Computed values

With BEEF-vdW, we obtain for rhombohedral AgTaCl6 (space group R-3, no. 148) (+1.5% biaxial strain in the (0001) plane) a lowest zone-center optical phonon frequency (negative if imaginary) of 23.46 cm⁻¹.
Calculations on tetragonal AgGa3As2Te2 (space group P-4m2, no. 115) with DFT-PBEsol yield a computed E_gap of 0.00 eV.
With PET-OMat-S (machine-learned potential), we obtain for orthorhombic Ti6Mn3TlCd2 (space group Cmmm, no. 65) a B_0 of 110 GPa.
Calculations on Rb2NaAuO (space group P4/mmm) with DFT (LDA) yield a computed E_gap of 0.48 eV.
Calculations on cubic HfPdCuIn (space group F-43m, no. 216) (+1.5% biaxial strain in the (110) plane) with DFT-PBEsol yield a density of states within about 0.2 eV of the Fermi energy of 0.396 states/eV per atom, an average v_F of 5.068 10⁵ m/s, an E_strained − E_unstrained of 5.037 meV/atom and a ⟨σ_∥⟩ (tension positive) of 3.257 GPa.
Calculations on triclinic ZnGa2SeSTe2 (space group P1, no. 1) (-2% biaxial strain in the (100) plane) with DFT (LDA) yield a computed E_gap of 1.27 eV.
Calculations on orthorhombic ordered MgHf0.5Ti0.5Ag4 (space group Immm, no. 71) with DFT-PBEsol yield a polycrystalline longitudinal elastic wave velocity v_l of 4.084 km/s, a shear sound speed (polycrystalline) of 1.834 km/s and a Debye temperature from elastic constants of 238.9 K.
Calculations on orthorhombic Ba4Au2CuAgAs4 (space group Imm2, no. 44) with DFT-HSE06 yield a density of states within about 0.4 eV of the Fermi energy of 0.035 states/eV per atom and a ΔH_mix relative to Ba2AuCuAs2 (P-6m2) and Ba2AuAgAs2 (P-6m2) of -2.187 meV/atom.